First-principles data

At the r2SCAN level, Ba2La2MgZr3O12 (space group P1) shows a ΔE_f of -3.6 eV/atom. At the Boltzmann equation in PET-MAD, on a structure that the potential relaxed and DFT didn't level, BiIrSe (space group P213, no. 198) (temperature: 300) shows a direction-averaged lattice thermal conductivity at room temperature from the phonon BTE with a machine-learning interatomic potential of 14.22 W/m-K, a κ_L along the highest-κ_L direction (BTE, MLIP, 300 K) of 14.22 W/m-K, a phonon thermal conductivity κ_ph in the direction where it is lowest, from the Boltzmann equation with an ML potential at room temperature of 14.22 W/m-K, a ratio of κ_L along the most conductive direction to that along the least conductive at room temperature (Boltzmann transport, ML interatomic potential) of 1.00, an isotropic average of κ_l at room temperature in the absence of isotopic disorder (MLFF-based Boltzmann transport calculation) of 14.32 W/m-K and an average fractional linewidth Γ/ω at room temperature from the phonon BTE with an ML potential of 0.29 %. According to r2SCAN+rVV10, tetragonal strontium molybdate has a magnetic moment of 0.0 μB/atom. According to r2SCAN with independent particles and HSE06's gap, where absorption reaches 1 per μm, ScSb3Te6 (space group R-3m) (remark: 0.36 eV above the gap) has an optical absorption edge taken at α = 1 μm⁻¹ of 1.09 eV. At the r2SCAN level, Ba2O6ThTi (space group P4/mmm, no. 123) shows a magnetic moment of 0.0 μB/atom. At the r2SCAN+rVV10 level, BiSc2Se (space group P63/mmc, no. 194) shows a magnetic moment of 0.0 μB/atom. According to r2SCAN, Au4PdSr (space group P-6m2, no. 187) has an average volume per atom of 21 Å^3/atom. According to r2SCAN, KLiSn (space group I4/mmm) has a crystal density of 2.78 g/cm3, a decomposition energy ΔE_d (compound minus competing phases) of 10 meV per atom, a cohesive energy of 2.24 eV/atom and a DOS(E_F) of 0.22 per eV per atom. According to PBEsol, D022 Ni3V has an electrical resistivity of a square nanowire 8 nm wide at room temperature of 26.8 μΩ-cm. At the HSE06 level, Nd2OPb (space group I-42d, no. 122) shows a ΔE_f of -1.7 eV/atom. According to r2SCAN, Sc3CuO (space group Cmcm) has an average volume per atom of 16 Å^3/atom. At the r2SCAN level, CuHf3O (space group Cmcm, no. 63) shows a crystal density of 12.97 g/cm3, a decomposition energy ΔE_d (compound minus competing phases) of 31 meV per atom, a cohesive energy of 6.37 eV/atom and a DOS(E_F) of 0.77 per eV per atom. At the Boltzmann transport at a constant relaxation time (r2SCAN's bands fitted to HSE06's, with spin-orbit coupling) level, indium monotelluride (InTe) (space group P63/mmc, no. 194) (temperature: 600, bands: hse06, doping: 19) shows a CRTA Seebeck coefficient α at 600 K for 10¹⁹ cm⁻³ electron doping of -323 μV/K, a m*_cond (10¹⁹ electrons/cm³, 600 K) of 0.29 m_0, an n-type complexity factor N_v*K* at 600 K and n = 10¹⁹ cm⁻³ of 3.1, a maximum n-type power factor at 600 K (τ = 10 fs) of 20.3 μW/(cm K²), a doping-optimised n-type power factor along the most favourable axis at 600 K for a 10 fs scattering time of 26.1 μW/(cm K²) and an n-type PF_best/PF_worst at 600 K and the optimal doping for the best axis of 1.5. At the r2SCAN level, GaHoPt (space group Pnma, no. 62) shows a spin polarization of the current (negative for minority spin) of 0.00 %, a smallest principal plasma frequency of 3.41 eV, a maximum directional plasma frequency ω_p,max of 4.62 eV, a ρλ of 15.4 10⁻¹⁶ Ω m², a resistivity–mean free path product along the most favorable axis of 12.3 10⁻¹⁶ Ω m² and a ρλ figure of merit along the least favorable axis of 23.4 10⁻¹⁶ Ω m². According to r2SCAN+rVV10, TbRhO3 (space group Pnma) (remark: 4f moments left out) has a magnetic moment of 0.0 μB/atom. According to HSE06, AlCsO4Si (space group Pna21, no. 33) has a calculated band gap E_g of 6.3 eV.